Simulation summary

B2 Mg1 S6 Sr2 (space group C2/m), (100)-oriented surface, 9.7 Å film by HSE06@PBE → conduction band minimum below the vacuum level 2.4 eV
alpha-As2Te3 (space group C2/m), sheet, 1 layer by r²SCAN+D3(BJ) → conduction band minimum below the vacuum level 4.1 eV
rutile HfO2 (space group P42/mnm), (100)-oriented surface, 12.1 Å film by HSE06@PBE → conduction band minimum below the vacuum level 3.1 eV [measured: HfO2 (phase not stated): electron affinity = 2.5 eV]
ordered Li2S0.5Se0.5 (space group R-3m), (11-20)-oriented surface, 4.2 Å film by revTPSS → conduction band minimum below the vacuum level 1.7 eV
wurtzite BeSe, (11-20)-oriented surface, 7.3 Å film by rSCAN → conduction band minimum below the vacuum level 2.9 eV
Bi1 I6 Sb1, 2D sheet by LDA → conduction band minimum below the vacuum level 3.9 eV
ordered Sn0.5Ge0.5O2 (space group Cmmm), (010)-oriented surface, 9.8 Å film by PBEsol → conduction band minimum below the vacuum level 6.3 eV
Bi1 Sb1 Te3 (space group R3m), 2D sheet, 2 layers by r²SCAN+rVV10 (remark: doubtful) → conduction band minimum below the vacuum level 4.4 eV
ordered Sb2Se0.5S2.5, 2D sheet by PBE+D3 → conduction band minimum below the vacuum level 5.1 eV
Se1 Zn1, (11-20) surface slab, about 8 Å thick, with Te for the outermost Se by r²SCAN+D4+SOC → conduction band minimum below the vacuum level 3.2 eV
stishovite (SiO2) (space group P42/mnm), (100)-oriented surface, 6.4 Å film by PBEsol → conduction band minimum below the vacuum level 4.2 eV [measured: SiO2 (amorphous): electron affinity = 0.9 eV (298 K)]
ordered AlAs0.5Sb0.5 (space group R3m), (11-20)-oriented surface, 4.2 Å film by r2SCAN → conduction band minimum below the vacuum level 3.6 eV
O2 Zr1 (space group Pca21), (100)-oriented surface, 7.9 Å film by PBE → conduction band minimum below the vacuum level 3.6 eV [measured: O2 Zr1 (phase not stated): electron affinity = 2.5 eV]
rock-salt ScN (space group Fm-3m), (110)-oriented surface, 9.5 Å film by AM05 → conduction band minimum below the vacuum level 2.6 eV
B1 P1 (space group P63/mmc), 2D sheet, 1 layer by rSCAN → conduction band minimum below the vacuum level 4.3 eV
ordered W0.5Mo0.5Se2 (space group Pmmn), 2D sheet, 1 layer by WC → conduction band minimum below the vacuum level 3.7 eV
Cd2 Mg1 S3 (space group P3m1), (11-20)-oriented surface, 4.1 Å film by TPSS → conduction band minimum below the vacuum level 3.5 eV
WZ AlAs, (10-10)-oriented surface, 7.0 Å film by PBE+D3(BJ) → conduction band minimum below the vacuum level 3.6 eV [measured: AlAs (zincblende, F-43m): electron affinity = 3.51 eV (298 K)]
Cs1 I2 In1 (space group P-3m1), (10-10)-oriented surface, 4.5 Å film by r2SCAN → conduction band minimum below the vacuum level 2.7 eV
CdMgTe2 (space group P3m1), (11-20) surface, 9.1 Å film by LDA → conduction band minimum below the vacuum level 3.6 eV
Bi1 Sb1 Se1 Te2 (space group R3m), 2D sheet, 1 layer by r²SCAN+D3(BJ) (remark: doubtful) → conduction band minimum below the vacuum level 4.3 eV
cerussite (PbCO3), (010)-oriented surface, 5.2 Å film by HSE06@PBE → conduction band minimum below the vacuum level 2.5 eV
Ge1 S2 Se2 Sn1 (space group Pm), 2D sheet, 3 layers by PBE+D3(BJ) (remark: doubtful) → conduction band minimum below the vacuum level 5.4 eV
Hf2 S4 Te2 Zr1, neutral Te_Hf defect in a sheet, 36-atom cell by HSE06@PBE → conduction band minimum below the vacuum level 4.5 eV
MgHfN2 (space group I-42d), (110) surface, 6.9 Å film by HSE06@PBE → conduction band minimum below the vacuum level 2.4 eV
3C-SiC (space group F-43m), (110) surface, 7.8 Å film, hydrogen-capped by LDA → conduction band minimum below the vacuum level 3.3 eV
Pt2 S3 Se5 Sn2, 2D sheet by LDA (remark: doubtful: the reference from which the result counts may be unsound) → conduction band minimum below the vacuum level 4.9 eV
Hf1 O4 Si1 (space group Cmmm), (010)-oriented surface, 6.5 Å film by r²SCAN+D3(BJ)-ATM → conduction band minimum below the vacuum level 4.9 eV
Al2 Ca1 Si2, (11-20) surface slab, about 8 Å thick, with Sr for the outermost Ca by optB88-vdW → conduction band minimum below the vacuum level 3.3 eV
Ge1 N4 Si2 (space group P21/m), (010)-oriented surface, 4.4 Å film by LDA → conduction band minimum below the vacuum level 5.5 eV
Ga4TeSeS2, sheet by SCAN (remark: doubtful) → conduction band minimum below the vacuum level 4.1 eV
CdSnCl6, sheet by HSE06 → conduction band minimum below the vacuum level 4.6 eV